First-principles data

| Crystal | Symmetry | System | Functional | Remark | Result |
|---|---|---|---|---|---|
| Al2CuO2S2 | Imma | +1% uniaxial strain parallel to [010] | DFT-PBEsol | - | density of states within about 0.4 eV of the Fermi energy 0.263 states/eV per atom; strain-induced change in total energy 0.369 meV per atom; σ_uniaxial (tensile > 0) 1.080 GPa |
| NaGe5 | P-42_1m | - | r2SCAN+rVV10 | - | density of states within about 0.4 eV of the Fermi energy 0.180 states/eV per atom |
| Al2RhCo | Imm2 | - | DFT-PBE | doubtful: the average over energy may be far from the value at the Fermi level itself, and can even change the other way | density of states within about 0.4 eV of the Fermi energy 0.388 states/eV per atom |
| Y2CoGa8 | P4/mmm | +2% uniaxial strain along [001], other dimensions held | DFT (r2SCAN) | - | density of states within about 0.4 eV of the Fermi energy 0.330 states/eV per atom; strain-induced change in total energy 3.581 meV per atom; σ_uniaxial (tensile > 0) 3.207 GPa |